Computed values

clean Si(100) (p(2×2), buckled dimers), one impact of a neutral 25 eV Ar atom, incident at 75° from the normal, on a line that passes 0.90 Å from Si at the top and 1.96 Å from Si 0.7 Å below the top, slab at 0 K by PBEsol on r2SCAN geometries (remark: not checked against measurements; one trajectory, not a mean; too near zero to tell its sign) -> net energy change of the relaxed slab plus any departed species at rest, relative to the pristine slab and the free projectile 0.11 eV
clean m-HfO2(-111), one impact of a neutral 25 eV Br atom, incident along the normal, on a line that passes 0.80 Å from O 1.2 Å below the top and 1.59 Å from Hf 1.2 Å below the top, slab at 0 K by DFT-r2SCAN (remark: not checked against measurements; one trajectory, not a mean) -> ΔE_lasting = E(relaxed slab with Br) + E(whatever left it, at rest) − E(untouched slab) − E(free Br) -0.85 eV